First-principles data

Crystal  System  Theory  Remark  Result
the reaction SiI2* → SiI* + I* on Ni/Si-terminated NiSi(010) (axes b < a < c)  -  RPBE//rev-vdW-DF2  not checked against measurements  surface reaction energy ΔE, each adsorbate in its own cell -0.42 eV
fluorinated β-Ga₂O₃ (010) surface with an F coverage of 11.6 nm⁻²  ligand transfer F* + Al(CH3)3 → CH3* + AlF(CH3)2, which hands CH3 to a top Ga atom (originally bonded to 3 F and 2 O; already with 2 CH3 in place of as many F; already 2.8 Å from its original site), 1.37 nm² cell  RPBE//r2SCAN+rVV10  not checked against measurements; a surface atom is also pulled from its site; other bonds change too; the surface is metastable, as it has a lower form  reaction energy ΔE = E(separated products) − E(separated reactants) -0.39 eV; desorption energy of the volatile product -0.66 eV
a-SiO₂ with a surface OH coverage of 4.1 per nm²  reaction O-[C5H13O2Si]* + Hf(OtBu)4 → O-Hf(OtBu)3* + [C5H13O2Si]OtBu (Hf(OtBu)4 = tetrakis(tert-butoxo)hafnium) at a full inhibitor layer of trimethoxy(propyl)silane (bound by Si(nPr)(OMe)3 + H* → SiC5H13O2* + CH4O; 2.8 per nm²), less one molecule per cell,, 1.45 nm² cell  ωB97M-V//r2SCAN+rVV10  not checked against measurements; one patch of a glass that a learned potential made; the slab has a lower form  adsorbed-product state energy with respect to the isolated reactants -0.06 eV
Al(CH₂CHCH₂)(C₂H₅)(a) → Al(C₂H₅)(a) + CH₂CHCH₂(a), IrAl(110), Al/Ir termination  -  r2SCAN+rVV10//rev-vdW-DF2  this method puts whole depositions too far uphill  surface reaction energy ΔE, each adsorbate in its own cell -0.51 eV
surface reaction Ru(cyclo[C(CH₂CH₂)CHCHCHCH])_ads → Ru_ads + cyclo[C(CH₂CH₂)CHCHCHCH]_ads on Ru(101̄1)  -  RPBE//rev-vdW-DF2  this method puts whole depositions too far uphill  surface reaction energy ΔE, each adsorbate in its own cell 0.38 eV
bare W(110) slab  reaction HfCp(NMe2)3 → C11H22HfN3* + H* (by C-H scission; HfCp(NMe2)3 = (cyclopentadienyl)tris(dimethylamido)hafnium) at a full inhibitor layer of 2,2,6,6-tetramethyl-3,5-heptanedione (enol) (bound by Hthd → C11H19O2* + ½ H2; 1.3 per nm²), 1.48 nm² cell  r2SCAN+rVV10  not checked against measurements; a product has no bond to the surface, and might desorb  adsorbed-product state energy with respect to the isolated reactants -0.03 eV
the reaction BHN(C(CH3)(NCH3))(CH3)* → Me-amd* + BH* on Rh(111)  Me-amd: N,N'-dimethylacetamidinate  r2SCAN+rVV10//rev-vdW-DF2  not checked against measurements; the slab's lower magnetic state isn't used  surface reaction energy ΔE, each adsorbate in its own cell 0.44 eV
*CH₃N(CH₂)CH₂ → *CH₃N(CH)CH₂ + *H over Ni(111)  -  RPBE//rev-vdW-DF2  not checked against measurements  surface reaction energy ΔE, each adsorbate in its own cell -0.08 eV
amorphous Si₃N₄ with 4.3×10¹⁴ cm⁻² NH₂ and 4.3×10¹⁴ cm⁻² NH  reaction NH2* + triazole → C2H2N3* + NH3 (triazole = 1,2,4-triazole), 1.16 nm² cell  HSE06-D3(BJ)//r2SCAN+rVV10  not checked against measurements; its edge-sharing tetrahedra may be unusually reactive; one patch of a glass that a learned potential made; the slab has a lower form  adsorbed-product state energy with respect to the isolated reactants -0.80 eV; net reaction energy with reactants and products at infinite separation -0.33 eV; E_des of the gaseous product 0.46 eV
the reaction dmbd* → CH3C(CH2)C(CH2)CH2* + H* on Al-terminated RuAl(100)  dmbd: 2,3-dimethylbutadiene  optB88-vdW//rev-vdW-DF2  not checked against measurements  surface reaction energy ΔE, each adsorbate in its own cell 0.23 eV
fragmentation (CH₃)₃CNH₂(a) → CH₃C(CH₃)CH₃(a) + NH₂(a) on (101̄1)-oriented ε-TaN with nitrogen termination  -  optB88-vdW//rev-vdW-DF2  not checked against measurements  surface reaction energy ΔE, each adsorbate in its own cell -1.01 eV
a-Al₂O₃ with a surface OH coverage of 7.2 per nm²  reaction O-H* + AlMe2(OiPr) → O-AlMe2* + iPrOH (AlMe2(OiPr) = isopropoxodimethylaluminium) at a full inhibitor layer of (dimethylamino)trimethylsilane (bound by SiMe3(NMe2) + H* → SiC3H9* + C2H7N; 2.7 per nm²), 1.11 nm² cell  optB88-vdW//r2SCAN+rVV10  not checked against measurements; one patch of a glass that a learned potential made; the slab has a lower form  adsorbed-product state energy with respect to the isolated reactants -1.33 eV; net reaction energy with reactants and products at infinite separation -0.35 eV
CHCCH* dissociation into CHC* and CH* on Mo(321)  -  optB88-vdW//rev-vdW-DF2  not checked against measurements  surface reaction energy ΔE, each adsorbate in its own cell -0.45 eV
the reaction SiH2I2* → SiHI2* + H* on Si-terminated tetragonal MoSi2(112) precovered with 16.9 Si per nm²  1.24 nm² cell  optB88-vdW//rev-vdW-DF2  not checked against measurements; the surface itself rearranges; the layer rearranges into a lower form than its reference; the layer has a lower arrangement that the search missed  surface reaction energy ΔE, each adsorbate in its own cell -1.36 eV
the reaction CH2NH2* → CHNH2* + H* on Si-terminated C54-TiSi2(111)  -  RPBE//rev-vdW-DF2  not checked against measurements  surface reaction energy ΔE, each adsorbate in its own cell 0.49 eV
SiN:H (amorphous, H content 20 at.%, model Si₄₄N₆₂H₂₆)  reaction Si-N + NH3 → Si-NH2 + H-N of one molecule with one Si-N bond, mean over 3 typical bonds  r2SCAN on r2SCAN+rVV10 geometries  the same calculation in r2SCAN+rVV10 missed its lab check on reaction energies; the glass is a bond-switching model; at some sites the attacked bond doesn't fully break  E(product) − E(empty glass) − E(free molecule) 2.67 eV
the reaction WOI2* → WI2* + O* on Si-terminated tetragonal WSi2(112)  -  rev-vdW-DF2  this method puts whole depositions too far uphill; the surface itself rearranges  surface reaction energy ΔE, each adsorbate in its own cell -0.45 eV
a-HfO₂ with a surface OH coverage of 6.7 per nm²  reaction [C4H10N]* + Hf(NMe2)4 → NMe2* + [C4H10N]Hf(NMe2)3 (Hf(NMe2)4 = tetrakis(dimethylamido)hafnium) at a full inhibitor layer of butylamine (bound by BuNH2 + OH* → C4H10N* + H2O; 4.2 per nm²), less one molecule per cell,, 1.19 nm² cell  HSE06-D3(BJ)//r2SCAN+rVV10  not checked against measurements; in the adsorbed product the ligand only bridges to the surface; one patch of a glass that a learned potential made  adsorbed-product state energy with respect to the isolated reactants -0.46 eV
CCHCHCHC* dissociation to CCHCHCC* + H* on the NiAl(110) surface exposing both Al and Ni  -  rev-vdW-DF2  not checked against measurements  surface reaction energy ΔE, each adsorbate in its own cell 0.73 eV
reaction CuCl* → Cu* + Cl* on Al-terminated θ-CuAl2(001) precovered with 2.7 Al per nm²  1.46 nm² cell  RPBE//rev-vdW-DF2  this method puts whole depositions too far uphill; the surface itself rearranges; an adsorbed state may be short-lived  surface reaction energy ΔE, each adsorbate in its own cell -0.42 eV
Ta(CH₃)₃Cl* + AlH(CH₃)₂Cl* → Ta(CH₃)₄Cl* + AlH(CH₃)Cl* on Al₃Ta(110) (Al termination)  -  rev-vdW-DF2  this method puts whole depositions too far uphill  surface reaction energy ΔE, each adsorbate in its own cell 0.49 eV
the reaction CH3CHCH* → CH3CCH* + H* on Al-terminated Al3Ti(110)  -  RPBE//rev-vdW-DF2  not checked against measurements  surface reaction energy ΔE, each adsorbate in its own cell 0.30 eV
conversion of adsorbed MoO₂(NH₃)Br₂ to adsorbed MoO₂(HBr)(NH₂)Br on Mo/N-terminated β-Mo₂N(001)  -  RPBE//rev-vdW-DF2  this method puts whole depositions too far uphill  surface reaction energy ΔE, each adsorbate in its own cell 1.31 eV
SiCl₂I* dissociation to SiCl₂* + I* on the CoSi(100) surface exposing both Co and Si  -  RPBE//rev-vdW-DF2  not checked against measurements  surface reaction energy ΔE, each adsorbate in its own cell 0.22 eV
decomposition of adsorbed CCN to adsorbed CN and adsorbed atomic carbon over the Ni-terminated (100) surface of δ-Ni₂Si (lattice constants b < a < c)  -  RPBE//rev-vdW-DF2  not checked against measurements  surface reaction energy ΔE, each adsorbate in its own cell -0.09 eV
H-elimination step SiH₂N(C(CH₃)(NCH₃))(CH₃)(ad) → SiHN(C(CH₃)(NCH₃))(CH₃)(ad) + H(ad) on Cu(111)  -  rev-vdW-DF2  not checked against measurements  surface reaction energy ΔE, each adsorbate in its own cell 0.23 eV
H-covered 4H-SiC(0001) with bilayer steps, apart from the reacting sites  reaction NH2* → NH* + H* (decomposition of an adsorbed fragment; the group's H moves to a surface C atom that is two bonds from its site) at two neighbouring atoms of a step's edge (C-NH2 and bare C), 2.62 nm² cell  rev-vdW-DF2//r2SCAN+rVV10  not checked against measurements; the reference surface relaxed to a lower form  reaction energy, E(products) − E(reactants) -0.36 eV
reaction of adsorbed ScCp2Cl with adsorbed AlCl₂ to give adsorbed ScCp2 and adsorbed AlCl₃ on the Al/Sc-terminated (111) surface of Al₃Sc  -  RPBE//rev-vdW-DF2  this method puts whole depositions too far uphill  surface reaction energy ΔE, each adsorbate in its own cell 0.68 eV
RhSi(011) surface reaction cyclo[CH₂CH₂CH₂CH₂CH₂]* → cyclo[CH₂CH₂CH₂CH₂CH]* + H* (MnP-type phase, silicon termination, unit cell with b < a < c)  -  optB88-vdW//rev-vdW-DF2  not checked against measurements  surface reaction energy ΔE, each adsorbate in its own cell -0.33 eV
a-C:H (36 at.% H, C₉₆H₅₄)  reaction C=C + H2O → C(OH)-CH of one molecule with one C=C bond, at one 1.37 Å bond picked for a low product, with the attacked C bonded to 1 H and 2 C, and the double bond's other C to 3 C at angles of 108° and 127° to the bond  r2SCAN+rVV10  this method missed its lab check on reaction energies; the glass is a bond-switching model  E(product) − E(empty glass) − E(free molecule) -0.93 eV
elementary step CH₃NH* + * → CH₂NH* + H* on NbSi₂(101̄2) with Si termination  -  r2SCAN+rVV10//rev-vdW-DF2  not checked against measurements  surface reaction energy ΔE, each adsorbate in its own cell 0.46 eV
reaction Al(CH3CH(CH2)CH3)2(CH2CHCH2)* → Al(CH3CH(CH2)CH3)(CH2CHCH2)* + CH3CH(CH2)CH3* on Al/Co-terminated CoAl(110)  -  r2SCAN+rVV10//rev-vdW-DF2  this method puts whole depositions too far uphill; a bond is so stretched that an adsorbate may be little more than its pieces; the program warned about an electronic state; the slab's lower magnetic state isn't used  surface reaction energy ΔE, each adsorbate in its own cell -0.50 eV